r²SCAN gives CuCoCrO4 (space group Cmcm) a maximum spin magnetic moment on a single atom of 2.600 Bohr magnetons. PBEsol predicts that Ba3Ti2O7 (space group Fmm2) has an electron band mass of 0.83 m_e. HSE06@PBE predicts that a two-dimensional crystal of NbTaSe$_{2}$S$_{2}$I$_{4}$ (+3% in-plane uniaxial strain perpendicular to the shortest lattice vector) has a VBM depth below vacuum of 5.4 eV. MACE-MPA-0 (machine-learned potential) predicts that monoclinic Sn$_{2}$GeSi$_{5}$ (space group Cm) has a minimum optical phonon frequency ω$_{min}$ at the Γ point (imaginary modes negative) of 70.63 cm⁻¹.